| Compound | Space group | System | Theory | Calculated direct band gap [eV] |
|---|---|---|---|---|
| Sb2S2Te | No. 160 | - | DFT (LDA) | 0.636 |
| InAl2N3 | No. 156 | -3% axial strain in the [0001] direction | DD-RSH-CAM | 2.947 |